According to HSE06 band edges on the r2SCAN+rVV10 line-up, a zero-bias MIM junction of FE Hf0.5Zr0.5O2(111) (Pca2_1) with Ru(0001) on both sides (6 cation planes thick, ordered alloy, hcp Ru strained to fit the film, abrupt single-domain model, polarization counted from cubic fluorite, with W in place of all the outermost cations and 1 O added for each outermost cation at its top interface, polarized away from the top interface) (remark: this method missed its lab check; the film became distorted at an interface) has an electron barrier (interface that the polarization points away from) of 2.18 eV, an electron barrier (interface that the polarization points toward) of 2.42 eV, a hole barrier (interface that the polarization points away from) of 3.50 eV and a hole barrier (interface that the polarization points toward) of 3.27 eV.
According to DD-r2SCAN, the vacancy-Li pair (Va_O–Li_Zn) in wurtzite zinc oxide (#186) (lowest-energy structure taken separately for each charge) (remark: not checked against measurements) has a relaxation volume (charge -1, Fermi level at the valence band top) of -9.9 Å³, a relaxation volume (charge -1, Fermi level at the conduction band bottom) of -12.4 Å³, a slope of the formation energy with tensile biaxial strain in the (001) plane (charge -1, Fermi level at the valence band top) of 91 meV/%, a slope of the formation energy with tensile strain under uniaxial stress along [100] (charge -1, Fermi level at the valence band top, minimum over orientations) of 13 meV/% and a slope of the formation energy with tensile strain under uniaxial stress along [100] (charge -1, Fermi level at the valence band top, maximum over orientations) of 49 meV/%.
At the hybrid DFT (HSE06) level, defect complex V_O + 2 H near the heterointerface of an amorphous Al2O3 film on amorphous InGa3Zn2O8 (at a depth of 1.2 Å in amorphous Al2O3 from interface 1) (remark: one site in one model; a nearby site is lower; a lower state of another sort isn't counted; includes a wider rearrangement of the stack; a lower structure may be missing; not checked against measurements) shows a binding energy (positive if bound) relative to 2 separate atoms of interstitial H 4.1 Å into the amorphous Al2O3 (Fermi level at the CBM of amorphous InGa3Zn2O8) of 0.39 eV.
According to r2SCAN+rVV10, a P dopant on a Se site in 2H-tungsten diselenide has a Bader charge of the P atom (defect charge -1) of -0.66 e.
According to LAK on r2SCAN geometries, an O atom (bonded to 1 In, 1 Ga and 1 Zn; 3.31 Å from the defect) at an O vacancy holding one H (charge -1; as H on metal; the missing O was bonded to 2 In, 1 Ga and 1 Zn; nearest metals Zn at 1.8 Å, In at 1.8 Å, Ga at 1.9 Å, In at 2.7 Å and Ga at 3.3 Å) in a-InGaZnO4 (cooling rate 270 K/ps) (remark: such values missed their lab check; a learned potential made the glass; it may ionize in a larger cell; metals trap two of the electrons, and in HSE06 such forms are almost never as stable as charge +1; includes a lasting rearrangement of the glass) has a quadrupole coupling C_Q of ¹⁷O of 4.43 MHz.
According to PBEsol + transition-state theory with r2SCAN vibrations, a vacant Ru site in tetragonal Ru2Al3 (#139) (remark: the same calculation in r2SCAN missed its lab check on diffusion in compounds; a lower path may exist; uses lower magnetic states in which it wasn't relaxed) has a log10 of the defect's own diffusion coefficient in cm²/s at 300 °C (along c) of -56.3.
According to DFT (r2SCAN), an In atom (neighbours O at 2.05, 2.09, 2.23, 2.23, 2.27 and 2.47 Å; nearest metal Ga at 3.23 Å) in amorphous indium gallium zinc oxide with an atomic ratio of In:Ga:Zn = 3:1:1 (pristine structure from quench run 4) (remark: not checked against measurements; a learned potential made the glass) has an initial-state In 1s binding-energy shift (relative to its element's mean in the defect-free film) of -0.03 eV.
At the HISS level, a vacant Ge site in zinc-blende SiGe (ordered compound, not a random alloy, M_tot(q = 0) = 0 μB, M_tot(q = -1) = 1 μB) (remark: the same atoms are lower as another defect; a lower electronic state was found; the spin is unsure; such values missed their lab check) shows an emission width at 0 K (electron capture at charge 0) of 0.13 eV and an emission width at 0 K (hole capture at charge -1) of 0.09 eV.
At the r2SCAN+rVV10 level, a single Ru adatom at a close-packed step of Mo(110) (remark: this method missed its lab check on metal adatoms; the slab's magnetism may be an artefact) shows an adsorption energy at the step's foot, from the free atom (negative if bound) of -6.469 eV.
According to transition-state theory on optB88-vdW//r2SCAN+rVV10, the reaction [C4H9S]* + Ta(NMe2)5 → NMe2* + [C4H9S]Ta(NMe2)4 (Ta(NMe2)5 = pentakis(dimethylamido)tantalum) at a full inhibitor layer of butanethiol (bound by BuSH → C4H9S* + ½ H2; 6.1 per nm²), less one molecule per cell, on bare Cu(111) (1.48 nm² cell, gas at 10 Pa) (remark: not checked against measurements; a surface atom is drawn up, over an unknown barrier; an inhibitor lifts off the surface, over an unknown barrier; from a constrained structure, not a true saddle; includes a rearrangement of the surface; the top may be a constrained point on the way into the layer; with estimated vibrations) has a Arrhenius activation energy of the reaction from the adsorbed state (250 °C) of 2.25 eV, a log10 of the rate constant of the reaction from the adsorbed state in s⁻¹ (250 °C) of -7.6 and a log10 of the reaction probability per collision (250 °C) of -20.6.
At the r2SCAN-D4/SMD//B3LYP-D4 with 12 explicit outer waters level, the formation of [Sb(OH)4]⁻ from [Sb(OH)3] and H2O in aqueous solution with release of H⁺ (remark: the same calculation in ωB97M-V/SMD missed its lab check; the method's mean absolute error on like measurements is 2.6 log units) shows a pKa at 25 °C of 10.8.
At the r2SCAN+rVV10 level, the reaction Si-N + CH3OH → Si-OCH3 + H-N of one molecule with one Si-N bond in amorphous hydrogenated silicon carbonitride (a-SiCN:H) containing 39 at.% hydrogen (Si36N22C28H54 model) (at one 1.79 Å bond picked for a low product, with the attacked Si bonded to 4 N, and the leaving N to 3 Si at angles of 112° and 127° to the bond, at the transition state) (remark: the glass is a bond-switching model) shows an imaginary wavenumber with the rest of the glass held still of 1521 cm-1, a distance from the attacked Si to the leaving N of 1.89 Å, a distance from the attacked Si to the molecule's O of 1.94 Å, a distance from the molecule's O to the transferred H of 1.23 Å and a distance from the leaving N to the transferred H of 1.40 Å.
At the r2SCAN + harmonic transition-state theory level, H_i migration in orthorhombic zirconium disilicide (#63) (tunneling neglected, along the fastest direction [100], p(H2) = 1 bar, assuming a dilute solution and no compound formation) (remark: not checked against measurements) shows a log10 of the permeability in atoms/(m s) (100 °C) of 1.5, a log10 of the permeability in atoms/(m s) (400 °C) of 9.5 and a log10 of the permeability in atoms/(m s) (800 °C) of 13.2.
At the transition-state theory on r2SCAN+rVV10 level, the reaction O-H* + MoO2Cl2 → O-MoOCl2(OH)* at a full inhibitor layer of bis(dimethylamino)dimethylsilane (bound by SiMe2(NMe2)2 + H* → SiC4H12N* + C2H7N; 3.1 per nm²), less one molecule per cell, on a-Ta2O5 with a surface OH coverage of 4.7 per nm² (A = 1.27 nm², P = 10 Pa) (remark: not checked against measurements; one patch of a glass that a learned potential made; other bonds change too; the product can fall back, so it assumes a further step that takes 1 s; the slab has a lower form; with estimated vibrations) shows a log10 of the net rate per site in s⁻¹, ignoring competing reactions (250 °C) of -6.6, a log10 of the net rate per site in s⁻¹, ignoring competing reactions (400 °C) of -8.2 and a log10 of the net rate per site in s⁻¹, ignoring competing reactions (550 °C) of -9.2.
At the DFT (r2SCAN) level, a free-standing [2-1-10] NW (diameter 0.79 nm) of hexagonal vanadium disilicide (#180) (modeled as a periodic V6Si12 cell of 18 atoms) shows a share of the bulk's bonds lost in the ideal cut (bonds of up to 2.99 Å) of 33 % and a share of undercoordinated atoms in the ideal cut of 78 %.
At the r2SCAN+rVV10//rev-vdW-DF2 level, CH2CHCH on δ-Ni2Si(100), Ni-terminated, in the b < a < c axis setting (remark: the same calculation in rev-vdW-DF2 missed its lab check) shows a formation energy (against CH4(g) and H2(g)) of 3.05 eV.
According to DFT (r2SCAN), Mo-substituted orthorhombic Pca2_1 ZrO2 (Mo on 6.25% of cation sites) compensated by vacancies on 3.12% of cation sites (fully relaxed, one Zr29Mo2O64 special quasirandom structure (SQS), single-domain, x_1 along the long axis and x_3 along P, with P referenced to fluorite) (remark: not checked against measurements) has an elastic constant C11 of 261 GPa, an elastic constant C22 of 319 GPa, an elastic constant C33 of 326 GPa, an elastic constant C23 of 100 GPa, an elastic constant C13 of 70 GPa and an elastic constant C12 of 88 GPa.
According to r2SCAN+rVV10, the band of the bend of SiH bonded to three Si (2 modes per cell) at the reacting site after the step Ge2H6(g) → Ge2H5* + H* (at neighbouring atoms of two dimers in one row (bare Si and bare Si)) on clean Si(001)-2×1 (2.4 nm² cell) (remark: the product may have lower forms) has a harmonic wavenumber of the band's lowest mode of 621 cm-1 and a harmonic wavenumber of the band's highest mode of 636 cm-1.
According to r2SCAN-D4/SMD//B3LYP-D4, H3PO4 attack on cyclic SiF2O(SiH2O)2 (a molecular model of strained SiO2) in aqueous solution with cleavage of the Si–O bond at SiF2-O (associative attack at 1 molar etchant, with 3 more water molecules included explicitly) (remark: this method missed its lab check; the change with temperature is unreliable) has a log10 of the Eyring rate per bond in s⁻¹ (80 °C, 1 mol/L of etchant) of 4.9 and a log10 of the Eyring rate per bond in s⁻¹ (160 °C, 1 mol/L of etchant) of 4.5.
At the optB86b-vdW level, parallel-stacked bilayer InSe switched from AbbA BccB to AbbA CaaC by interlayer sliding (+2% equibiaxial strain, bottom-up stacking notation, uppercase anions) (remark: not checked against measurements) shows a lattice constant (fixed at the lone layer's with this strain) of 4.102 Å, a change in the electrostatic potential step (vacuum above minus below) of -4.7 mV, a switchable 2D polarization (half the magnitude of the change in the vertical dipole per area) of 0.021 pC/m, a 2D elastic constant C11 of one layer of 46.5 N/m and a 2D elastic constant C12 of one layer of 11.0 N/m.
At the RPBE//rev-vdW-DF2 level, the reaction RuO(OH)* → RuO2* + H* on Ru(0001) shows an activation barrier from the adsorbed reactant of 1.03 eV.
According to ωB97M-V/SMD//B3LYP-D4, the aqueous cleavage of the Si-O bond of Si(OH)3-OAl(OH)3⁻ (a cluster model of a silicate of Al) by F⁻ (associative attack at 1 molar etchant, with 3 more water molecules included explicitly) (remark: this method missed its lab check; continuum solvation is poor at so high a charge; the metal has fewer neighbors than in many solids, so may react far more easily than its film; the metal may hold too few waters; forms with a further bridge, which can be much lower, were left out) has a gas-phase electronic part of the Gibbs energy barrier at 25 °C of 220.7 kJ/mol, a continuum solvation part of the Gibbs energy barrier at 25 °C of -205.7 kJ/mol, a zero-point part of the Gibbs energy barrier at 25 °C of 15.7 kJ/mol, a thermal enthalpy part of the Gibbs energy barrier at 25 °C of -10.0 kJ/mol and an entropic (-TΔS) part of the Gibbs energy barrier at 25 °C of 79.2 kJ/mol.
According to LAK on r2SCAN geometries, GaN (P63mc) with Sn on 1.39% of the Ga sites (6.1×10²⁰ cm⁻³) (periodic array of neutral dopants, at the undoped r2SCAN lattice, no spin-orbit coupling) (remark: not checked against measurements) has a Fermi level above the conduction band edge (undoped host with as many electrons in rigid bands) of 0.929 eV and a density of states at the Fermi level (undoped host with as many electrons in rigid bands) of 1.3e+21 per eV per cm³.
According to hybrid DFT (HSE06), interstitial Mg in diamond-cubic Ge (Fd-3m) (remark: an unsure finite-size correction; a lower state may be missing; spin-orbit coupling matters here, and is left out; a less sure level; may be too deep; this method missed its lab check) has a transition level above valence band (+2/+1) of 0.69 eV and a transition level below conduction band (+2/+1) of 0.07 eV.